With r2SCAN+rVV10, we obtain for single-layer GaInSe2Te with the α-In2Se3 structure, layer sequence Se–Ga–Te–In–Se from the bottom (relaxed from a polar start, fourfold metal below and sixfold above) (remark: not checked against measurements; rough, as the gap is nearly or fully closed; another form is lower than the polar one) a valence band maximum at the Γ point with respect to the top-surface vacuum level of -5.624 eV and an E_C − E_vac (vacuum above, CBM at k = Γ + 0.09(M − Γ)) of -5.633 eV.
Calculations on a single Cu adatom at a B step (with a triangular microfacet) of Ag(111) with PBEsol yield a relative energy of the lower-edge step site (terrace = 0) of -0.616 eV.
With r2SCAN with semicore states, we obtain for a Zn atom (bonded to 4 O at 1.94 to 2.01 Å) in amorphous Ga-Zn oxide (Ga:Zn = 1:1) (defect-free, quenched sample 7) (remark: such values missed their lab check; a learned potential made the glass) a ⁶⁷Zn quadrupole coupling C_Q (eQV_zz/h) of 11.3 MHz.
With LAK on r2SCAN geometries, we obtain for cubic SiC (3C, F-43m) with 3.12% of the carbon atoms replaced by magnesium (1.5×10²¹ cm⁻³) (periodic array of neutral dopants, at the undoped r2SCAN lattice, site symmetry 3m, no spin-orbit coupling) (remark: not checked against measurements; another form is close in energy, and other methods may prefer it) a doping-induced shift of the lowest VBM-derived level of -0.172 eV, a spectral weight carried by the lowest component of the split valence band maximum of 78 %, a change in energy with doping of the next-to-lowest level arising from valence band edge splitting of 1.574 eV and a spectral weight w of the second-lowest-lying state split from the VB edge of 10 %.
With RPBE + harmonic transition-state theory on rescaled r2SCAN geometries and vibrations, we obtain for O migration by the interstitial mechanism in ZrSi2 [Cmcm] (in the slowest direction, along [010]) (remark: not checked against measurements; an unconverged hop may be higher; most of the impurity would be trapped at vacancies, so a measured diffusivity would be lower) a log10 of the diffusion coefficient in m²/s at 100 °C of -22.8, a log10 of the diffusion coefficient in m²/s at 400 °C of -15.5, a log10 of the diffusion coefficient in m²/s at 800 °C of -12.2, an apparent activation energy of the diffusion coefficient at 400 °C of 1.21 eV and a base-10 logarithm of the Arrhenius prefactor for diffusion in m²/s at 400 °C of -6.5.
With r²SCAN, we obtain for an Mo atom inserted into amorphous Hf2Si2O5N2 (charge +1, Fermi level at mid-gap, mean over cells' lowest sites) (remark: not checked against measurements; a learned potential made the glass) an incorporation energy with respect to bulk Mo of 2.75 eV and an E_sol vs. isolated Mo atom of -2.86 eV.
With harmonic transition-state theory on RPBE//rev-vdW-DF2, we obtain for the reaction Al(hfac)Cl2* → Al(hfac)Cl* + Cl* on Al/Cu-terminated θ-CuAl2(101) (hfac: hexafluoroacetylacetonate) (remark: an earlier saddle may be higher) a log10 of the reverse rate coefficient in s⁻¹ per surface site at 300 °C, for unit coverages of the reacting species of 6.8 and a base-10 logarithm of the reactive sticking coefficient at 300 °C of -9.2.
Calculations on interstitial O in loosely packed, low-density amorphous InGaZnO4 (5.24 g/cm³) (Fermi level at the conduction band minimum, against ½O2) with HSE06 (relaxed in HSE06) (remark: a learned potential made the glass; not checked against measurements, and a related check on crystals missed) yield a σ of the defect formation energy E^f over all sampled sites for q = -1 of 0.36 eV.
With r²SCAN, we obtain for a Si dangling bond (backed by two Si and one Ge, a model of the Pb1 centre) near the interface of SiO2 on strained Si0.5Ge0.5(001), lattice-matched in-plane to Si (1.0 Å into the Si0.5Ge0.5 from interface 1, total charge 0, reaction: Si• + HF → Si-F + H) (remark: one path at one site in one model; not checked against measurements) a ΔE_rxn (separated reactants → separated products) of 0.50 eV.
Calculations on a B atom (bonded to 3 C, and to Si of the surface) of intact adsorbed BMe3 on bare TiSi2 (001) substrate (C54 phase) (coverage 0.64 per nm²) with r2SCAN on r2SCAN+rVV10 geometries (remark: the thin slab distorts; the surface is metastable, as it has a lower form; a bond of the surface opens) yield an initial-state Bader charge of B (no core hole) of 1.54 e, a QTAIM charge of B in the presence of the core hole, including the hole's charge of -0.34 e and a core-hole-induced increase in the adsorbate's Bader electron count (overestimates CT) of 1.08.
Calculations on the gas-phase formation of W(HCOO)Br4 and HBr from WBr5 and HCOOH by protonolysis with ωB97X-V yield a W-O bond length in the first product (bond formed by the reaction) of 2.13 Å, a Mayer bond order of the new W-O bond in the first product of 1.21 and a Hirshfeld stockholder charge on the first product's tungsten atom of 0.47 e.
Calculations on an Rh atom inserted into amorphous Si2N2O (charge -1, Fermi level at mid-gap, mean over cells' lowest sites) with HSE06 on r2SCAN geometries (remark: not checked against measurements; a learned potential made the glass) yield an E_sol vs. isolated Rh atom of -2.79 eV.